Simulation summary

Calculations on the fourth transition state in the aqueous cleavage of the Si-P bond of SiH2(OH)-PH2 (a cluster model of phosphorus-doped silicon) by HF with H3O⁺ (3 further explicit waters, etchant at 1 mol/L, its parts already together, associative path; at this point: Si-P breaks, Si-O breaks and H transfer) with ωB97M-V/SMD//B3LYP-D4 yield a WBI(Si–P_leaving) of 0.49, an intrinsic atomic orbital partial charge on the central silicon atom of 1.23 e and an IAO charge q(P) of the leaving atom of 0.26 e.